Computed values

WPbS3Se in P3m1, trigonal, at the lattice parameters of SnWS3Se
functional: rev-vdW-DF2
average nearest-neighbour interatomic distance: 2.567 angstrom
Pb-site bond length averaged over the 6 nearest neighbours: 2.632 angstrom